DFT results

compound & space group & case & functional & remark & result \\
\hline
K$_2$PdS$_2$ & Immm & - & hybrid DFT (HSE06) & - & atomic volume 24 A^3/atom \\
wurtz-stannite Li$_2$CdGeO$_4$ & - & - & a photodiode's simulation (drift-diffusion, with HSE06's gap and AMSET on r²SCAN's bands) & for evenly absorbed light, since the calculation absorbs none & photocurrent density at saturation 1701.6 A/cm² \\
Zr3Ru & I-42m & (112) surface & DFT (r2SCAN) & - & surface energy per unit area 1.8 J/m² \\
ZnTeO$_4$ & P2/c & - & DFT (r2SCAN) & - & lattice thermal conductivity κ$_a$ at 300 K from r2SCAN BTE calculations 6.33 W/(m K); r2SCAN lattice thermal conductivity κ$_L$ in the b direction at 300 K from the phonon Boltzmann equation 5.39 W/(m K); phonon thermal conductivity along the c axis at 300 K from r2SCAN Boltzmann transport calculations 6.96 W/(m K); κ-weighted median phonon MFP (r2SCAN, BTE, 300 K) 29.2 nm; average lattice thermal conductivity κ$_L$ at 300 K without isotope scattering (Boltzmann transport equation, r2SCAN) 6.36 W/(m K); τ$_{4ph}$⁻¹/τ$_{tot}$⁻¹ for heat-carrying modes (r2SCAN-BTE, T = 300 K) 9.3 % \\